{"formula": "Ca₁₂Ag₆Al", "sg": "No. 204", "xc": "DFT-r2SCAN", "number of 4d electrons per silver atom in filled states": 9.9, "occupied Ag 4d band center relative to the Fermi level [eV]": -5.12, "number of 3p electrons per aluminum atom in filled states": 3.7, "occupied Al 3p band center relative to the Fermi level [eV]": -1.00}
{"formula": "Mg₆AgAl₂", "sg": "No. 189", "xc": "DFT-r2SCAN", "number of 4d electrons per silver atom in filled states": 9.9, "occupied Ag 4d band center relative to the Fermi level [eV]": -5.66, "number of 3p electrons per aluminum atom in filled states": 3.3, "occupied Al 3p band center relative to the Fermi level [eV]": -2.67}
{"formula": "SrY₃Ir₈", "sg": "No. 160", "xc": "DFT-r2SCAN", "DOS at the Fermi level [per eV per atom]": 0.73}
{"formula": "Ba₄N₂HCl", "sg": "No. 166", "xc": "r2SCAN+rVV10", "electron mass m* in the basal (ab) plane [mₑ]": 0.68, "me* along c [mₑ]": 0.87}